Simulation summary

Calculations on CdHg4S2Se3 (#8) with BLYP+D3 (remark: doubtful: it includes the strain energy of another functional's geometry) yield a ΔH_mix relative to Cd5S2Se3 (Cm) and Hg5S2Se3 (Cm) of -3.785 meV/atom.

Calculations on Cd2Hg3S2Se3 (Cm) with r²SCAN yield a ΔH_mix relative to Cd5S2Se3 (Cm) and Hg5S2Se3 (Cm) of 4.151 meV/atom.